Relaxed structures from a DFT study of Ti on Ge's site at the Lomer edge dislocation in Ge (Fd-3m)

They can include metastable forms and reference structures, such as a clean host or a free molecule. Learned potentials proposed many of the starting structures, and made any amorphous part.

The defect in the dipole's cell (Ge559Ti), relaxed in r2SCAN:
560
Lattice="19.962 -20.1924 -2.0262 19.9653 20.1924 1.9898 0 0 16.0607" pbc="T T T"
Ge 33.302 -0.545 -0.052
Ge 19.955 -18.025 -0.018
Ge 22.099 -16.589 -0.021
Ge 18.073 -16.513 -0.017
Ge 20.484 -12.264 -0.019
Ge 24.496 -12.272 -0.024
Ge 16.592 -12.189 -0.014
Ge 12.664 -12.089 -0.012
Ge 26.566 -10.85 -0.026
Ge 10.651 -10.767 -0.01
Ge 14.659 -10.756 -0.014
Ge 18.563 -10.775 -0.016
Ge 22.497 -10.818 -0.022
Ge 8.646 -6.769 -0.008
Ge 12.641 -6.766 -0.012
Ge 16.516 -6.601 -0.014
Ge 20.394 -6.484 -0.02
Ge 24.423 -6.453 -0.024
Ge 28.551 -6.312 -0.028
Ge 32.654 -6.312 -0.03
Ge 10.642 -5.47 -0.01
Ge 6.781 -5.262 -0.008
Ge 14.504 -5.259 -0.012
Ge 18.353 -5.051 -0.017
Ge 22.334 -5.029 -0.021
Ge 26.395 -4.958 -0.025
Ge 34.808 -4.958 -0.03
Ge 30.6 -4.781 -0.028
Ge 9.392 -1.306 -0.009
Ge 11.886 -1.305 -0.01
Ge 5.62 -0.819 -0.003
Ge 15.654 -0.816 -0.015
Ge 1.577 -0.74 0.002
Ge 19.688 -0.742 -0.017
Ge 23.727 -0.69 -0.02
Ge 37.445 -0.679 -0.024
Ge 27.814 -0.568 -0.037
Ge 19.643 -19.443 1.988
Ge 22.325 -15.158 1.985
Ge 18.343 -15.12 2.004
Ge 20.391 -13.695 1.985
Ge 24.418 -13.74 1.983
Ge 16.556 -13.522 2.022
Ge 10.647 -9.425 1.994
Ge 14.662 -9.417 1.995
Ge 18.561 -9.384 1.994
Ge 22.496 -9.366 1.986
Ge 26.566 -9.346 1.982
Ge 30.606 -9.339 1.979
Ge 8.634 -8.102 1.997
Ge 12.656 -8.097 1.995
Ge 16.585 -7.971 1.994
Ge 20.49 -7.909 1.989
Ge 24.498 -7.919 1.984
Ge 28.579 -7.83 1.98
Ge 10.64 -4.169 1.997
Ge 6.865 -3.9 1.999
Ge 14.416 -3.897 1.996
Ge 18.17 -3.635 1.99
Ge 22.153 -3.596 1.987
Ge 26.264 -3.496 1.983
Ge 34.926 -3.49 1.975
Ge 30.589 -3.244 1.979
Ge 8.867 -2.595 1.997
Ge 12.412 -2.595 1.997
Ge 5.182 -2.219 2.003
Ge 16.096 -2.214 1.992
Ge 20.047 -2.151 1.99
Ge 24.068 -2.109 1.987
Ge 37.12 -2.113 1.971
Ge 28.228 -1.967 1.983
Ge 32.946 -1.966 1.975
Ge 8.256 1.973 2.001
Ge 13.02 1.974 1.994
Ge 4.064 2.115 2.005
Ge 17.202 2.116 1.99
Ti 33.04 2.067 1.983
Ge 21.244 2.162 1.987
Ge 25.239 2.228 1.985
Ge 35.912 2.271 1.972
Ge 28.98 2.628 1.98
Ge 10.639 3.238 1.998
Ge 6.278 3.495 2.001
Ge 14.995 3.495 1.994
Ge 19.125 3.601 1.99
Ge 23.139 3.636 1.987
Ge 31.095 3.8 1.981
Ge 26.942 3.903 1.98
Ge 34.275 4.164 1.978
Ge 8.618 7.824 1.999
Ge 12.673 7.824 1.996
Ge 16.76 7.919 1.993
Ge 20.777 7.918 1.988
Ge 24.679 7.979 1.984
Ge 28.626 8.068 1.981
Ge 10.644 9.331 1.998
Ge 14.687 9.341 1.995
Ge 18.762 9.367 1.992
Ge 22.705 9.399 1.985
Ge 26.62 9.402 1.983
Ge 24.741 13.578 1.984
Ge 16.824 13.74 1.995
Ge 20.857 13.703 1.99
Ge 22.9 15.129 1.987
Ge 18.912 15.161 1.991
Ge 30.701 5.328 3.878
Ge 28.705 6.683 3.95
Ge 20.033 -18.038 3.996
Ge 22.14 -16.592 3.993
Ge 18.158 -16.55 4.001
Ge 20.483 -12.268 3.998
Ge 24.495 -12.272 3.991
Ge 16.601 -12.171 4.027
Ge 12.649 -12.073 4.01
Ge 26.566 -10.851 3.989
Ge 10.642 -10.753 4.007
Ge 14.657 -10.755 4.003
Ge 18.573 -10.766 4.01
Ge 22.495 -10.82 3.993
Ge 8.645 -6.771 4.005
Ge 12.639 -6.766 4.003
Ge 16.516 -6.6 4.002
Ge 20.393 -6.484 3.997
Ge 24.423 -6.452 3.992
Ge 28.551 -6.313 3.989
Ge 32.654 -6.312 3.985
Ge 10.64 -5.471 4.004
Ge 6.781 -5.263 4.006
Ge 14.503 -5.259 4.003
Ge 18.353 -5.051 3.999
Ge 22.334 -5.029 3.995
Ge 26.395 -4.958 3.991
Ge 34.808 -4.958 3.981
Ge 30.6 -4.781 3.986
Ge 9.391 -1.306 4.005
Ge 11.885 -1.305 4.004
Ge 5.619 -0.819 4.01
Ge 15.653 -0.816 3.999
Ge 1.576 -0.743 4.01
Ge 19.688 -0.742 3.996
Ge 23.726 -0.689 3.992
Ge 37.443 -0.678 3.966
Ge 27.813 -0.569 4.003
Ge 33.3 -0.543 4.002
Ge 7.851 0.556 4.008
Ge 13.423 0.558 4.001
Ge 3.738 0.694 4.012
Ge 17.531 0.698 3.998
Ge 21.573 0.75 3.995
Ge 25.606 0.82 3.994
Ge 35.542 0.833 3.988
Ge 29.31 1.311 4.008
Ge 31.764 1.353 4.039
Ge 10.644 4.774 4.005
Ge 6.428 4.957 4.008
Ge 14.861 4.957 4.001
Ge 18.934 5.035 3.996
Ge 22.923 5.055 3.991
Ge 26.774 5.262 3.982
Ge 34.509 5.361 4.047
Ge 8.589 6.305 4.006
Ge 12.698 6.305 4.003
Ge 16.837 6.451 4
Ge 20.878 6.489 3.995
Ge 24.76 6.606 3.988
Ge 32.587 6.787 3.997
Ge 14.685 10.846 4.002
Ge 18.759 10.821 3.999
Ge 22.7 10.795 3.992
Ge 26.608 10.751 3.986
Ge 24.68 12.201 3.99
Ge 16.754 12.27 4
Ge 20.767 12.273 3.995
Ge 12.669 12.361 4.004
Ge 19.086 16.599 3.998
Ge 23.076 16.551 3.994
Ge 21.194 18.036 3.995
Ge 19.676 -19.447 6.004
Ge 22.327 -15.158 6.001
Ge 18.348 -15.129 6.007
Ge 20.388 -13.697 6.003
Ge 24.419 -13.74 5.998
Ge 16.517 -13.573 6.011
Ge 10.64 -9.419 6.014
Ge 14.657 -9.415 6.01
Ge 18.564 -9.379 6.016
Ge 22.496 -9.367 6.001
Ge 26.566 -9.347 5.997
Ge 30.606 -9.34 5.994
Ge 8.629 -8.098 6.014
Ge 12.653 -8.095 6.011
Ge 16.584 -7.971 6.009
Ge 20.492 -7.906 6.008
Ge 24.498 -7.92 5.999
Ge 28.579 -7.832 5.996
Ge 10.64 -4.17 6.012
Ge 6.865 -3.901 6.013
Ge 14.417 -3.897 6.01
Ge 18.17 -3.633 6.005
Ge 22.156 -3.593 6.001
Ge 26.263 -3.501 6.002
Ge 34.943 -3.501 5.992
Ge 30.595 -3.25 5.997
Ge 8.867 -2.595 6.012
Ge 12.412 -2.595 6.011
Ge 5.184 -2.218 6.017
Ge 16.096 -2.213 6.006
Ge 20.048 -2.149 6.004
Ge 24.071 -2.106 6
Ge 37.126 -2.101 5.982
Ge 28.232 -1.98 6.005
Ge 32.962 -1.987 6.009
Ge 8.267 1.971 6.015
Ge 13.016 1.973 6.009
Ge 4.094 2.111 6.019
Ge 17.189 2.115 6.005
Ge 21.213 2.159 6.002
Ge 25.164 2.22 6.001
Ge 36.041 2.231 5.992
Ge 28.838 2.618 6.008
Ge 32.375 2.584 6.04
Ge 10.641 3.239 6.012
Ge 6.294 3.495 6.015
Ge 14.988 3.496 6.009
Ge 19.106 3.602 6.005
Ge 23.091 3.642 6.002
Ge 26.833 3.913 5.999
Ge 34.365 3.915 5.996
Ge 30.623 4.183 5.982
Ge 8.617 7.824 6.014
Ge 12.673 7.824 6.011
Ge 16.76 7.918 6.007
Ge 20.778 7.918 6.001
Ge 24.681 7.977 5.994
Ge 28.643 8.048 5.958
Ge 10.644 9.331 6.012
Ge 14.687 9.34 6.009
Ge 18.763 9.367 6.005
Ge 22.706 9.398 5.998
Ge 26.632 9.387 5.978
Ge 24.74 13.578 5.996
Ge 16.824 13.74 6.007
Ge 20.857 13.703 6.002
Ge 22.899 15.129 6
Ge 18.912 15.161 6.004
Ge 20.041 -18.037 8.011
Ge 22.146 -16.592 8.009
Ge 18.165 -16.549 8.012
Ge 20.483 -12.269 8.011
Ge 24.495 -12.273 8.006
Ge 16.584 -12.201 8.016
Ge 12.655 -12.078 8.019
Ge 26.565 -10.852 8.004
Ge 10.642 -10.756 8.02
Ge 14.658 -10.756 8.017
Ge 18.558 -10.784 8.015
Ge 22.494 -10.821 8.008
Ge 8.641 -6.769 8.022
Ge 12.638 -6.765 8.018
Ge 16.515 -6.599 8.016
Ge 20.397 -6.477 8.011
Ge 24.422 -6.455 8.009
Ge 28.553 -6.313 8.004
Ge 32.658 -6.317 8.002
Ge 10.638 -5.471 8.02
Ge 6.779 -5.261 8.021
Ge 14.502 -5.257 8.017
Ge 18.353 -5.05 8.013
Ge 22.338 -5.024 8.009
Ge 26.394 -4.962 8.008
Ge 34.815 -4.967 7.998
Ge 30.606 -4.785 8.004
Ge 9.395 -1.308 8.02
Ge 11.887 -1.307 8.02
Ge 5.63 -0.823 8.025
Ge 15.652 -0.817 8.014
Ge 1.599 -0.749 8.027
Ge 19.687 -0.742 8.012
Ge 23.729 -0.691 8.01
Ge 37.483 -0.692 7.994
Ge 27.831 -0.554 8.007
Ge 33.384 -0.559 8.006
Ge 7.859 0.556 8.023
Ge 13.422 0.558 8.016
Ge 3.754 0.693 8.027
Ge 17.529 0.698 8.013
Ge 21.572 0.751 8.01
Ge 25.604 0.825 8.009
Ge 35.608 0.825 7.997
Ge 29.361 1.315 8.006
Ge 31.85 1.303 8.031
Ge 10.643 4.774 8.02
Ge 6.43 4.956 8.023
Ge 14.858 4.958 8.016
Ge 18.925 5.036 8.012
Ge 22.906 5.059 8.009
Ge 26.749 5.272 8.006
Ge 34.468 5.278 8.002
Ge 30.617 5.471 8.001
Ge 8.59 6.305 8.021
Ge 12.697 6.305 8.018
Ge 16.831 6.452 8.015
Ge 20.867 6.493 8.011
Ge 24.738 6.615 8.007
Ge 28.622 6.769 8.001
Ge 32.603 6.783 8.002
Ge 26.612 10.741 7.989
Ge 14.686 10.845 8.017
Ge 18.759 10.82 8.012
Ge 22.7 10.794 8.005
Ge 24.684 12.195 7.997
Ge 16.754 12.269 8.013
Ge 20.767 12.273 8.008
Ge 12.669 12.36 8.018
Ge 23.079 16.548 8.009
Ge 19.087 16.603 8.008
Ge 21.198 18.036 8.009
Ge 19.676 -19.448 10.018
Ge 22.327 -15.158 10.017
Ge 18.349 -15.129 10.019
Ge 20.388 -13.697 10.018
Ge 24.418 -13.74 10.014
Ge 16.517 -13.573 10.021
Ge 10.64 -9.419 10.026
Ge 14.658 -9.415 10.024
Ge 18.564 -9.378 10.013
Ge 22.494 -9.37 10.016
Ge 26.566 -9.348 10.012
Ge 30.606 -9.341 10.009
Ge 8.628 -8.098 10.03
Ge 12.653 -8.095 10.025
Ge 16.584 -7.97 10.023
Ge 20.493 -7.905 10.015
Ge 24.496 -7.924 10.014
Ge 28.58 -7.833 10.011
Ge 10.641 -4.17 10.028
Ge 6.867 -3.902 10.03
Ge 14.417 -3.897 10.026
Ge 18.17 -3.634 10.02
Ge 22.155 -3.594 10.018
Ge 26.267 -3.495 10.013
Ge 34.949 -3.506 10.006
Ge 30.605 -3.246 10.009
Ge 8.869 -2.596 10.028
Ge 12.413 -2.596 10.027
Ge 5.188 -2.219 10.034
Ge 16.096 -2.213 10.022
Ge 20.048 -2.15 10.02
Ge 24.07 -2.108 10.017
Ge 37.14 -2.113 10.001
Ge 28.237 -1.97 10.013
Ge 32.977 -1.986 10.005
Ge 8.27 1.971 10.031
Ge 13.016 1.973 10.024
Ge 4.1 2.111 10.035
Ge 17.188 2.115 10.021
Ge 21.211 2.159 10.018
Ge 25.162 2.223 10.016
Ge 36.055 2.226 10.003
Ge 28.838 2.603 10.011
Ge 32.388 2.6 10.01
Ge 10.642 3.239 10.028
Ge 6.298 3.495 10.031
Ge 14.988 3.496 10.025
Ge 19.104 3.603 10.021
Ge 23.088 3.644 10.018
Ge 26.837 3.911 10.012
Ge 34.382 3.915 10.008
Ge 30.615 4.171 10.01
Ge 8.617 7.823 10.029
Ge 12.671 7.824 10.026
Ge 16.757 7.919 10.023
Ge 20.771 7.921 10.018
Ge 24.669 7.986 10.014
Ge 28.604 8.1 10.012
Ge 10.643 9.33 10.028
Ge 14.685 9.341 10.025
Ge 18.758 9.369 10.021
Ge 22.696 9.404 10.016
Ge 26.6 9.423 10.014
Ge 24.748 13.565 10.013
Ge 16.83 13.734 10.023
Ge 20.858 13.702 10.017
Ge 22.906 15.121 10.015
Ge 18.914 15.162 10.016
Ge 20.034 -18.038 12.027
Ge 18.158 -16.551 12.023
Ge 22.14 -16.592 12.025
Ge 20.482 -12.269 12.026
Ge 24.495 -12.273 12.022
Ge 16.601 -12.171 12.005
Ge 12.649 -12.073 12.027
Ge 26.565 -10.851 12.02
Ge 10.641 -10.753 12.034
Ge 14.657 -10.755 12.03
Ge 18.573 -10.766 12.018
Ge 22.494 -10.822 12.024
Ge 8.646 -6.77 12.04
Ge 12.64 -6.766 12.034
Ge 16.516 -6.6 12.031
Ge 20.393 -6.484 12.025
Ge 24.422 -6.455 12.02
Ge 28.553 -6.313 12.017
Ge 32.657 -6.316 12.014
Ge 10.641 -5.47 12.036
Ge 6.781 -5.262 12.039
Ge 14.503 -5.258 12.033
Ge 18.353 -5.051 12.028
Ge 22.334 -5.029 12.025
Ge 26.395 -4.962 12.018
Ge 34.814 -4.967 12.013
Ge 30.605 -4.785 12.014
Ge 9.395 -1.308 12.036
Ge 11.887 -1.307 12.035
Ge 1.599 -0.75 12.042
Ge 5.63 -0.822 12.042
Ge 15.652 -0.817 12.03
Ge 19.687 -0.743 12.028
Ge 23.729 -0.69 12.024
Ge 37.483 -0.692 12.009
Ge 27.831 -0.554 12.02
Ge 33.383 -0.56 12.005
Ge 7.859 0.556 12.039
Ge 13.423 0.558 12.032
Ge 3.753 0.694 12.043
Ge 17.529 0.698 12.028
Ge 21.572 0.751 12.025
Ge 25.604 0.825 12.023
Ge 35.608 0.825 12.008
Ge 29.361 1.315 12.016
Ge 31.85 1.302 11.989
Ge 10.644 4.774 12.036
Ge 6.43 4.956 12.039
Ge 14.858 4.958 12.032
Ge 18.925 5.036 12.028
Ge 22.906 5.06 12.026
Ge 26.749 5.273 12.019
Ge 34.468 5.278 12.015
Ge 30.617 5.471 12.02
Ge 8.59 6.305 12.037
Ge 12.697 6.306 12.034
Ge 16.831 6.453 12.031
Ge 20.866 6.494 12.027
Ge 24.738 6.615 12.021
Ge 28.622 6.77 12.023
Ge 32.603 6.783 12.014
Ge 26.611 10.742 12.038
Ge 14.687 10.843 12.033
Ge 18.761 10.819 12.03
Ge 22.698 10.797 12.025
Ge 24.683 12.197 12.03
Ge 16.757 12.267 12.031
Ge 20.766 12.276 12.027
Ge 12.671 12.357 12.034
Ge 23.084 16.544 12.023
Ge 19.097 16.593 12.028
Ge 21.205 18.031 12.024
Ge 19.643 -19.441 14.035
Ge 22.324 -15.158 14.034
Ge 18.341 -15.122 14.023
Ge 20.389 -13.696 14.037
Ge 24.417 -13.74 14.03
Ge 16.556 -13.522 14.011
Ge 10.647 -9.425 14.046
Ge 14.661 -9.417 14.039
Ge 18.561 -9.385 14.035
Ge 22.496 -9.367 14.03
Ge 26.566 -9.346 14.027
Ge 30.606 -9.34 14.025
Ge 8.634 -8.102 14.047
Ge 12.655 -8.097 14.041
Ge 16.585 -7.971 14.038
Ge 20.49 -7.91 14.034
Ge 24.498 -7.919 14.029
Ge 28.579 -7.832 14.025
Ge 10.641 -4.169 14.044
Ge 6.866 -3.9 14.046
Ge 14.418 -3.897 14.042
Ge 18.171 -3.634 14.036
Ge 22.155 -3.595 14.032
Ge 26.263 -3.501 14.024
Ge 34.943 -3.501 14.019
Ge 30.595 -3.25 14.021
Ge 8.868 -2.594 14.044
Ge 12.413 -2.595 14.043
Ge 5.184 -2.217 14.049
Ge 16.096 -2.213 14.038
Ge 20.048 -2.15 14.036
Ge 24.07 -2.108 14.032
Ge 37.126 -2.102 14.021
Ge 28.232 -1.98 14.021
Ge 32.962 -1.988 14.002
Ge 8.267 1.971 14.047
Ge 13.016 1.973 14.04
Ge 17.189 2.115 14.036
Ge 21.213 2.158 14.033
Ge 25.165 2.22 14.03
Ge 36.041 2.231 14.015
Ge 28.839 2.618 14.014
Ge 32.375 2.584 13.981
Ge 10.641 3.239 14.044
Ge 6.294 3.495 14.047
Ge 14.989 3.496 14.04
Ge 19.106 3.602 14.036
Ge 23.092 3.642 14.033
Ge 26.834 3.913 14.025
Ge 34.365 3.915 14.021
Ge 30.623 4.183 14.039
Ge 8.617 7.824 14.045
Ge 12.673 7.824 14.043
Ge 16.76 7.918 14.04
Ge 20.778 7.919 14.036
Ge 24.68 7.979 14.034
Ge 10.644 9.33 14.044
Ge 14.687 9.34 14.041
Ge 18.763 9.367 14.039
Ge 22.705 9.4 14.033
Ge 26.632 9.388 14.048
Ge 24.741 13.579 14.033
Ge 16.829 13.734 14.039
Ge 20.857 13.704 14.037
Ge 22.9 15.131 14.034
Ge 18.913 15.163 14.039
Ge 4.094 2.112 14.051
Ge 28.643 8.049 14.065
Ge 13.424 0.558 16.047
Ge 17.532 0.698 16.043
Ge 21.575 0.75 16.04
Ge 25.607 0.819 16.036
Ge 35.544 0.832 16.017
Ge 29.313 1.311 16.014
Ge 31.768 1.353 15.983
Ge 14.861 4.957 16.048
Ge 18.934 5.035 16.044
Ge 22.923 5.056 16.044
Ge 26.774 5.263 16.041
Ge 34.509 5.362 15.97
Ge 12.698 6.305 16.05
Ge 16.837 6.451 16.047
Ge 20.878 6.489 16.044
Ge 24.759 6.607 16.039
Ge 32.586 6.787 16.019
Ge 14.686 10.845 16.049
Ge 18.759 10.821 16.046
Ge 22.7 10.795 16.04
Ge 26.608 10.751 16.041
Ge 24.68 12.202 16.038
Ge 16.754 12.27 16.048
Ge 20.767 12.274 16.042
Ge 12.669 12.36 16.05
Ge 19.087 16.603 16.049
Ge 23.077 16.552 16.043
Ge 21.197 18.039 16.043
Ge 7.852 0.556 16.055
Ge 3.739 0.695 16.058
Ge 10.644 4.774 16.052
Ge 6.428 4.956 16.055
Ge 30.7 5.328 16.144
Ge 8.589 6.305 16.053
Ge 28.705 6.683 16.073
